DFT results

| formula | space group | case | theory | remark | result |
|---|---|---|---|---|---|
| initially clean m-HfO2(001) with 11.4 HBr/nm² adsorbed (rearranged structure) | - | 1.05 nm² surface cell | r2SCAN+rVV10 | a rebuilt layer, which a real surface needn't reach; from a provisional projection | avg. ICOHP (O–Hf back bonds, intact), before modification, surface O binding 1 added H -5.83 eV; post-modification mean ICOHP of surviving back bonds to Hf at surface O bonded to 1 added H -4.49 eV |
| perovskite-type CaTiO3 in which 1 Ca are replaced by Bi and 1 Ca by K, per 8 formula units | - | lowest-energy configuration found, zero stress, Pmm2, pseudocubic axes a ≤ b ≤ c | r2SCAN+rVV10 | not checked against measurements; the perovskite cell's tilts and polarity may come from its cation order; functionals give different space groups | average bond angle at anions shared by neighboring octahedra 156.5 deg |
| hexagonal Ti2AlC | P63/mmc | tin diffusion by exchange with a vacancy, substitutional on the Al site, paired with V_Al | PBEsol on r2SCAN geometries | not checked against measurements; activation energies built on it missed their lab check | migration energy in the (001) plane 0.87 eV; peak energy of the highest impurity–vacancy exchange step, measured from the most strongly bound impurity–vacancy pair 0.80 eV |
| H2SO4-induced splitting of In(OH)2(H2O)-OIn(OH)2(H2O) (In2O3 model cluster) at its In–O bond under aqueous conditions | - | extra explicit H2O: 3, etchant: 1 mol/L, preassociated, pathway: metal binds incoming ligand first | ωB97M-V/SMD//B3LYP-D4 | this method missed its lab check; the change with temperature is unreliable; the metal has fewer neighbors than in many solids, so may react far more easily than its film; the metal may hold too few waters; ωB97M-V's barriers on metals are below measured ones; forms with a further bridge, which can be much lower, were left out | ΔG‡(80 °C, largest rise from reactants or any earlier minimum) 53.2 kJ/mol; log10 of the reaction rate per bond in 1/s from the Eyring equation at 80 °C with the preassociated etchant complex at 1 M 5.0; ΔG‡(160 °C, largest rise from reactants or any earlier minimum) 53.7 kJ/mol; log10 of the reaction rate per bond in 1/s from the Eyring equation at 160 °C with the preassociated etchant complex at 1 M 6.5 |
| Ru(10-10) with 4.4 F per nm² on its terrace | - | etch step *RuF4 + *F → RuF5(g) (the Ru is an adatom, and takes F from the terrace), 0.92 nm² cell | RPBE//r2SCAN+rVV10 | not checked against measurements; a structure isn't fully relaxed; its electronic state is in doubt; other bonds change too; r2SCAN+rVV10's magnetism here may be an artefact; the open-shell product is less sure | reaction energy including product desorption 3.56 eV; product desorption energy 3.37 eV; product desorption energy, starting from its lowest-energy adsorption mode found 3.32 eV |
| Re atom at an interstitial site inside a suspended 2H-MoS2 monolayer | - | - | r2SCAN+rVV10 with spin–orbit coupling | the same atoms are lower as another defect; such values missed their lab check | E(+/0) - E_VBM 0.64 eV; E_CBM - E(+/0) 1.09 eV; position of the +1/0 defect transition level relative to E_vac -5.48 eV; E(0/-) - E_VBM 1.69 eV; E_CBM - E(0/-) 0.04 eV; position of the 0/-1 defect transition level relative to E_vac -4.44 eV |
| oxygen vacancy with 2 incorporated hydrogen atoms near the interface of amorphous La2O3 on amorphous SiO2 | - | a-La2O3 side of interface 1, d = 0.5 Å | DFT-r2SCAN | one site in one model; a nearby site is lower; a lower state of another sort isn't counted; includes a wider rearrangement of the stack; a lower structure may be missing; not checked against measurements | binding energy of 2 H relative to free atoms (positive = bound), in charge state +2 before and after 5.95 eV; binding energy of 2 H relative to free atoms (positive = bound), with the Fermi level at midgap of amorphous La2O3 5.95 eV |
| Cl atom transfer from adsorbed Al(CH3)3Cl to the Al-terminated θ-CuAl2(001) surface, leaving Al(CH3)3* | - | - | harmonic transition-state theory on optB88-vdW//rev-vdW-DF2 | the same calculation in rev-vdW-DF2 missed its lab check on barriers | log10 of the forward rate constant in s⁻¹ at 200 °C 6.2; log10 of the forward rate constant in s⁻¹ at 300 °C 7.1; log10 of the forward rate constant in s⁻¹ at 400 °C 7.7; log10 of the reverse rate constant in s⁻¹ at 300 °C, per site at unit coverages 5.6 |
| theta-Al2O3 | - | nitrogen–vacancy complex (NO–VAl), charge 0, spin 1, on the Al site with 4 O at a mean 1.77 Å and the O site with 3 Al at a mean 1.83 Å, about Cs symmetry, nucleus: N with 1 O at 1.27 Å and 1 Al at 2.30 Å, part of the defect and with the most spin | DFT-HSE06 | - | smallest-magnitude principal value of the ¹⁴N hyperfine tensor -9.03 MHz; intermediate-magnitude principal value of the ¹⁴N hyperfine tensor 52.0 MHz; principal ¹⁴N hyperfine coupling constant of largest magnitude 55.3 MHz; core-polarization correction to the ¹⁴N Fermi-contact hyperfine coupling -39.7 MHz |
| cubic WN | Pm-3m | O at a vacancy trap on the N sublattice, vacancy creation plus O insertion beside 4 W, H2O dissociating to supply O and give off H2, removed N at the pure element's chemical potential | r2SCAN+rVV10 on rescaled r2SCAN geometries | not checked against measurements | dissolution energy neglecting zero-point vibrations 0.33 eV; solution energy with zero-point vibrational energy (ZPVE) evaluated at the r2SCAN level 0.11 eV |
| C-type Y2O3 | - | zinc incorporated on the yttrium sublattice (ZnY), charge +1, spin 1, on the Y site with 6 O at a mean 2.28 Å, about C2 symmetry, nucleus: O with 1 Zn at 2.00 Å and 3 Y at 2.29 to 2.33 Å, 3.02 Å from the atom with the most spin, mean of 2 alike | DFT-HSE06 | a lower, rearranged state exists | a_iso(¹⁷O) -1.45 MHz; electron–nuclear dipolar coupling constant T for ¹⁷O (A∥ = A_iso + 2T) -2.31 MHz; ¹⁷O quadrupolar coupling constant C_Q -2.77 MHz; nuclear quadrupole coupling asymmetry η 0.09; spin-up minus spin-down electron count in the atom's Voronoi cell 0.026 electrons; integrated s spin density inside the atomic PAW sphere 0.001 electrons |
| amorphous phase of In-Ga-Zn-O with 1:4:1 cation stoichiometry | - | Ga atom (bonded to 5 O; to 4 O without the defect; 2.92 Å from the defect) at an O vacancy (charge +2; the missing O was bonded to 3 Ga; nearest metals Ga at 2.4 Å, Ga at 2.7 Å, Ga at 2.9 Å, Ga at 3.3 Å and Ga at 3.5 Å) | LAK on r2SCAN geometries | such values missed their lab check; a learned potential made the glass | ⁷¹Ga NMR quadrupolar coupling parameter C_Q -32.4 MHz |
| aqueous [Ti(C5H7O2)2(H2O)2]²⁺ | - | octahedral, singlet, ligand bound by 4 carbonyl O; ligand, in any protonation state: acetylacetonate | B3LYP-D4/C-PCM with no outer waters | - | O–H bond length of the H with the most positive partial charge 0.973 Å; zero-point vibrational energy 718.1 kJ/mol; coordination number of Ti 6 |
| gaseous BH2OC(CF3)(CHC(CF3)(O)) | - | - | ωB97X-D3(BJ) | - | electric dipole moment 2.41 D |
| isolated Mn adatom on Al(111) under 1.5% biaxial tensile strain | - | - | transition-state theory on RPBE with r2SCAN+rVV10's prefactor | not checked against measurements; only a scale, as the barrier is under 3 kT | jump rate per path along the easiest diffusion direction at 25 °C 5.2e+11 s⁻¹; jump rate per path along the easiest diffusion direction at 100 °C 7e+11 s⁻¹; jump rate per path along the easiest diffusion direction at 250 °C 9.9e+11 s⁻¹; jump rate per path along the easiest diffusion direction at 400 °C 1.2e+12 s⁻¹ |
| zinc-blende GaAs | - | magnesium–vacancy complex (MgGa–VAs), charge +1, spin 1/2, about C3v symmetry, nucleus: Ga with 4 As at 2.47 to 2.49 Å, 3.82 Å from the atom with the most spin, mean of 3 alike | DFT-HSE06 | this charge is never the stable one; not fully relaxed | spin-up minus spin-down electron count in the atom's Voronoi cell 0.006 electrons; integrated s spin density inside the atomic PAW sphere 0.001 electrons; p-projected spin magnetization within the atom's PAW sphere 0.003 electrons; N_d↑ − N_d↓ in the atom's PAW sphere 0.001 electrons |